Computed values

ScAgGe in P-6m2, #187 by PET-OMAD-S (machine-learned potential) (remark: without LO-TO splitting) -> top zone-centre optical mode 249 1/cm
HfNbTi2C4 in P-1, #2 by HSE -> DOS within ~0.4 eV of EF 0.175 states/eV per atom
MgLa2SiO6 in R-3, #148, Sb substitutional on Si, 1/4 substitution by GGA-PBEsol -> computed max. energy gap near EF 4.096 eV, computed highest occupied to lowest unoccupied eigenvalue gap 0.000 eV
Ti2HgCl4 in C2/m, #12 by r²SCAN+rVV10 -> computed max. energy gap near EF 0.308 eV, computed highest occupied to lowest unoccupied eigenvalue gap 0.308 eV